Calculated properties

With r²SCAN, we obtain for Fr(O2)4 [Immm] a first-neighbor distance r(O–O) of 1.22 Å and a first-neighbor distance r(Fr–O) of 3.35 Å.
Calculations on Sc5Pd2Al4 [Pbam] with r²SCAN yield a first-neighbor distance r(Sc–Pd) of 2.68 Å, a first-neighbor distance r(Pd–Al) of 2.75 Å and a first-neighbor distance r(Sc–Al) of 2.96 Å.
Calculations on Ca3Pd3Pt [Cmcm] with r²SCAN yield a first-neighbor distance r(Pd–Pd) of 2.62 Å, a first-neighbor distance r(Pd–Pt) of 2.65 Å and a first-neighbor distance r(Ca–Pd) of 2.88 Å.
Calculations on La5Ga2Te2 [Cmce] with r2SCAN+rVV10 yield a first-neighbor distance r(Ga–Ga) of 2.75 Å, a first-neighbor distance r(La–Ga) of 3.20 Å and a first-neighbor distance r(La–Te) of 3.31 Å.
Calculations on GdS2Br2 [P-1] with r2SCAN+rVV10 yield a first-neighbor distance r(S–S) of 1.99 Å and a first-neighbor distance r(Gd–Br) of 2.81 Å.
Calculations on Na2LiAsBr6 [R3] with r2SCAN+rVV10 yield a first-neighbor distance r(As–Br) of 2.65 Å, a first-neighbor distance r(Li–Br) of 2.66 Å and a first-neighbor distance r(Na–Br) of 2.87 Å.
With r²SCAN, we obtain for Ca4PdN [C2/c] a first-neighbor distance r(Ca–N) of 2.40 Å and a first-neighbor distance r(Ca–Pd) of 2.84 Å.
With r²SCAN, we obtain for Li2Zn(CO3)2 [R-3] a first-neighbor distance r(C–O) of 1.29 Å, a first-neighbor distance r(Li–O) of 1.96 Å and a first-neighbor distance r(Zn–O) of 2.09 Å.
With r²SCAN, we obtain for Ca2Rh3ZnGe4 [P-4m2] a first-neighbor distance r(Rh–Ge) of 2.45 Å, a first-neighbor distance r(Zn–Ge) of 2.53 Å and a first-neighbor distance r(Ca–Ge) of 3.19 Å.
With r²SCAN, we obtain for Li2PtTeO6 [Pnn2] a first-neighbor distance r(Li–O) of 1.91 Å, a first-neighbor distance r(Te–O) of 1.94 Å and a first-neighbor distance r(Pt–O) of 2.00 Å.
Calculations on Li6NpO6 [R-3m] with r²SCAN yield a first-neighbor distance r(Li–O) of 1.94 Å and a first-neighbor distance r(Np–O) of 2.07 Å.
Calculations on Zr2Fe [Pnma] with r²SCAN yield a first-neighbor distance r(Zr–Fe) of 2.65 Å.
Calculations on Cs2PuI4Cl2 [C2/m] with r2SCAN+U yield a first-neighbor distance r(Pu–Cl) of 2.59 Å, a first-neighbor distance r(Pu–I) of 3.02 Å and a first-neighbor distance r(Cs–Cl) of 3.59 Å.
Calculations on CuTeF6 [P-1] with r2SCAN+U yield a first-neighbor distance r(Cu–F) of 1.90 Å and a first-neighbor distance r(Te–F) of 2.06 Å.
With r²SCAN, we obtain for Sc4CN [P2/m] a first-neighbor distance r(Sc–C) of 2.26 Å.
Calculations on FePd12Sn3 [P4/mmm] with r²SCAN yield a first-neighbor distance r(Fe–Pd) of 2.72 Å, a first-neighbor distance r(Pd–Pd) of 2.72 Å and a first-neighbor distance r(Pd–Sn) of 2.81 Å.
Calculations on La6Pt5 [C2/m] with r²SCAN yield a first-neighbor distance r(La–Pt) of 2.91 Å.
Calculations on PaRu3 [Pm-3m] with r²SCAN yield a first-neighbor distance r(Pa–Ru) of 2.84 Å.
With r²SCAN, we obtain for Mg3Au [P63cm] a first-neighbor distance r(Mg–Au) of 2.71 Å.
Calculations on Sc2Rh5Sn [Pbam] with r²SCAN yield a first-neighbor distance r(Rh–Sn) of 2.67 Å, a first-neighbor distance r(Sc–Rh) of 2.67 Å and a first-neighbor distance r(Rh–Rh) of 2.73 Å.
Calculations on Sc2Mn17 [P1] with r²SCAN yield a first-neighbor distance r(Mn–Mn) of 2.47 Å and a first-neighbor distance r(Sc–Mn) of 3.03 Å.
With r²SCAN, we obtain for LiAg2CuCl4 [Pmn21] a first-neighbor distance r(Cu–Cl) of 2.30 Å, a first-neighbor distance r(Li–Cl) of 2.35 Å and a first-neighbor distance r(Ag–Cl) of 2.57 Å.
With r²SCAN, we obtain for Sc4Ag3 [I4/mmm] a first-neighbor distance r(Sc–Ag) of 2.87 Å.
With r²SCAN, we obtain for BaPa2N4 [Fd-3m] a first-neighbor distance r(Pa–N) of 2.31 Å and a first-neighbor distance r(Ba–N) of 2.66 Å.
With r2SCAN+rVV10, we obtain for CsTlCu2I4 [I222] a first-neighbor distance r(Cu–I) of 2.43 Å, a first-neighbor distance r(Tl–I) of 3.47 Å and a first-neighbor distance r(Cs–I) of 3.72 Å.
With r²SCAN, we obtain for PtCu6Zn2 [C2/m] a first-neighbor distance r(Cu–Cu) of 2.47 Å, a first-neighbor distance r(Cu–Zn) of 2.55 Å and a first-neighbor distance r(Pt–Cu) of 2.61 Å.
With r2SCAN+rVV10, we obtain for C14H28N12O10 [P-1] a first-neighbor distance r(H–O) of 0.97 Å, a first-neighbor distance r(H–N) of 1.01 Å, a first-neighbor distance r(C–H) of 1.09 Å, a first-neighbor distance r(C–O) of 1.23 Å and a first-neighbor distance r(C–N) of 1.32 Å.
Calculations on Rb2CuTe2 [C2/m] with r2SCAN+rVV10 yield a first-neighbor distance r(Cu–Te) of 2.46 Å, a first-neighbor distance r(Rb–Cu) of 3.68 Å and a first-neighbor distance r(Rb–Te) of 3.68 Å.
With r2SCAN+U+rVV10, we obtain for K2InTiCl6 [P-1] a first-neighbor distance r(Ti–Cl) of 2.39 Å, a first-neighbor distance r(In–Cl) of 3.02 Å and a first-neighbor distance r(K–Cl) of 3.11 Å.
With r²SCAN, we obtain for Ni2PdGa [P4/mmm] a first-neighbor distance r(Ni–Ni) of 2.58 Å and a first-neighbor distance r(Pd–Ga) of 2.58 Å.
Calculations on CaCrCuAs2 [I-4m2] with r²SCAN yield a first-neighbor distance r(Cr–As) of 2.46 Å, a first-neighbor distance r(Cu–As) of 2.46 Å and a first-neighbor distance r(Ca–As) of 3.23 Å.
With r2SCAN+U, we obtain for Fe2CrO4 [P41] a first-neighbor distance r(Fe–O) of 1.88 Å and a first-neighbor distance r(Cr–O) of 1.97 Å.